{"compound": "monoclinic HfO₂(1̄11) fluorinated to 18.3 F atoms/nm²", "system": "surface Hf atom (bonded to 3 O and 4 F, and to F of the adsorbate; 2.2 Å below the adsorbate-free surface's top heavy atom) beside intact adsorbed WF6, surface coverage 0.76 nm⁻²", "method": "HSE06 ΔSCF on r2SCAN+rVV10 geometries", "remark": "its lab check passed, but had no case like this; the surface is metastable, as it has a lower form; its calibration, in a metal, may not carry over; a bond of the surface opens; less sure for a transition metal in a compound", "Hf 4f7/2 binding energy (referenced to the vacuum level of the adsorbate-free surface, calibrated to one measured line) [eV]": 25.03}